Computed values

| Compound | Space group | Case | Theory | Remark | Result |
|---|---|---|---|---|---|
| BaAlBO3F2 | P-62c | La substituting for Ba, 16.7% La | r2SCAN | - | net spin magnetisation per cell 1 μB; maximum local spin moment 0.635 μB |
| ordered In1.5Al0.5O3 | R3 | neutral indium monovacancy (site 2 of 3), 40-atom cell | PBEsol | - | net spin magnetisation per cell 2.999 μB; maximum local spin moment 0.407 μB |
| ScInAl2N4 | I-4 | Cd substituting for Al (site 1 of 2), under -1% of biaxial strain in the (001) plane, 25% Cd | rSCAN | - | net spin magnetisation per cell 1 μB; maximum local spin moment 0.162 μB |
| ordered PbTe0.5S0.5 | R-3m | sulfur-site carbon, under -1.5% of biaxial strain in the (0001) plane ({111} on the underlying cubic axes), 1 in 7 | PBE | doubtful | net spin magnetisation per cell 0.495 μB; maximum local spin moment 0.074 μB |
| NiZrF6 | Fm-3m | nickel-site indium, 1 in 4 | PBE | - | net spin magnetisation per cell 5.057 μB; maximum local spin moment 1.481 μB |
| Bi2Sb2SeTe5 | - | Sn substituting for Sb in a sheet, 1 in 4 | PBEsol+D3(BJ) | doubtful | net spin magnetisation per cell 0.000 μB; maximum local spin moment 0.000 μB |
| half-Heusler ScNiSb | - | nickel-site silver, 12.5% Ag | PBEsol | doubtful | net spin magnetisation per cell 0.220 μB; maximum local spin moment 0.014 μB |
| Na2SiO3 | Cmc21 | neutral Na vacancy, 36-atom cell | LDA | - | net spin magnetisation per cell 0.994 μB; maximum local spin moment 0.128 μB |
| Al2AsBi | P3m1 | neutral arsenic-on-aluminum antisite (next to 1 As and 3 Bi), 36-atom cell | HSE06+D3(BJ) | doubtful | net spin magnetisation per cell 0.056 μB |
| WSeTe | P3m1 | V substituting for W (site 1 of 4), 1 in 12 | PBE+D3(BJ) | doubtful | net spin magnetisation per cell 0.124 μB; maximum local spin moment 0.050 μB |
| Si2GeN4 | P21/m | neutral Si vacancy (site 2 of 2), 42-atom cell | PBE+D3(BJ) | - | net spin magnetisation per cell 3.991 μB; maximum local spin moment 0.717 μB |
| FePtNi6 | Fm-3m | platinum-site gold, 1 in 4 | LDA (VWN) | doubtful | net spin magnetisation per cell 26.15 μB |
| Co3GeSnS2 | R-3m | germanium-site lithium, 1 in 4 | PBEsol | - | net spin magnetisation per cell 0.000 μB; maximum local spin moment 0.000 μB |
| Li2TaNbO6 | R3 | lithium-site zinc (site 1 of 2), 1 in 8 | PBEsol | doubtful | net spin magnetisation per cell 0.231 μB; maximum local spin moment 0.045 μB |
| GaAl3N4 | Pmc21 | Zn substituting for Al (site 1 of 3), 1 in 12 | PBE | doubtful: the moment doesn't fit the electron count, so bands are partly filled on this k-mesh | net spin magnetisation per cell 0.568 μB; maximum local spin moment 0.126 μB |
| LiMnF3 | R-3 | lithium-site cadmium, 1 in 8 | r2SCAN | - | net spin magnetisation per cell 0.999 μB; maximum local spin moment 4.607 μB |
| In3ScAl2N6 | P31m | indium-site mercury, 1 in 9 | LDA | doubtful: the moment doesn't fit the electron count, so bands are partly filled on this k-mesh | net spin magnetisation per cell 0.897 μB; maximum local spin moment 0.230 μB |
| InAl2N3 | Cm | neutral indium monovacancy (site 2 of 2), 36-atom cell | PBEsol | - | net spin magnetisation per cell 3.001 μB; maximum local spin moment 0.424 μB |
| CaTiSiO5 | C2/c | neutral Ca vacancy, 32-atom cell | PBEsol | - | net spin magnetisation per cell 2 μB; maximum local spin moment 0.386 μB |
| Mg4GeSiO8 | P3m1 | magnesium-site lithium (site 2 of 2), 1 in 8 | PBE | doubtful | net spin magnetisation per cell 1 μB |
| ordered AlAs0.8Sb0.2 | Cm | arsenic-site sulfur (site 1 of 4), 1 in 12 | PBE | doubtful | net spin magnetisation per cell 0.075 μB; maximum local spin moment 0.002 μB |
| ordered Hg0.5Zn0.5Se | P3m1 | selenium-site bismuth (next to 3 Hg and 1 Zn), 1 in 16 | HSE06 | doubtful | net spin magnetisation per cell 0.015 μB; maximum local spin moment 0.005 μB |
| Zn4S3O | P-43m | neutral zinc monovacancy, 32-atom cell | PBE | doubtful: the moment doesn't fit the electron count, so bands are partly filled on this k-mesh | net spin magnetisation per cell 0.898 μB; maximum local spin moment 0.140 μB |
| WMo3S4Se4 | Cm | molybdenum-site vanadium (site 3 of 3), 8.33% V | HSEsol | doubtful | net spin magnetisation per cell 0.500 μB; maximum local spin moment 0.385 μB |
| tungsten(VI) oxide | P4/nmm | oxygen-site phosphorus (next to 1 W), 1 in 24 | PBE | doubtful: the moment doesn't fit the electron count, so bands are partly filled on this k-mesh | net spin magnetisation per cell 1.222 μB; maximum local spin moment 0.401 μB |
| gallium(II) selenide | - | neutral gallium monovacancy in a sheet, 36-atom cell | r2SCAN | doubtful | net spin magnetisation per cell 0.499 μB; maximum local spin moment 0.015 μB |
| Mo4S3Se4Te | P3m1 | neutral sulfur monovacancy (site 1 of 3), 48-atom cell | PBE+D3(BJ) | doubtful | net spin magnetisation per cell 0.124 μB; maximum local spin moment 0.031 μB |
| ordered Zr0.5Ti0.5O2 | I-4m2 | neutral zirconium monovacancy, 30-atom cell | LDA | - | net spin magnetisation per cell 4 μB; maximum local spin moment 1.242 μB |
| 2H-molybdenum disulphide | P6_3/mmc | molybdenum-site iron, 1 in 8 | rVV10 | - | net spin magnetisation per cell 2 μB; maximum local spin moment 1.795 μB |
| β-germanium(IV) nitride | - | neutral nitrogen monovacancy (site 1 of 2), 28-atom cell | PBEsol | doubtful | net spin magnetisation per cell 0.486 μB; maximum local spin moment 0.039 μB |
| Li2GaAlTe4 | I-4 | neutral lithium-on-gallium antisite, 32-atom cell | PBE | doubtful: the moment doesn't fit the electron count, so bands are partly filled on this k-mesh | net spin magnetisation per cell 1.259 μB; maximum local spin moment 0.084 μB |
| GeSSe | C2 | Ga substituting for Ge, 1 in 12 | PW91 | doubtful: the moment doesn't fit the electron count, so bands are partly filled on this k-mesh | net spin magnetisation per cell 0.666 μB; maximum local spin moment 0.133 μB |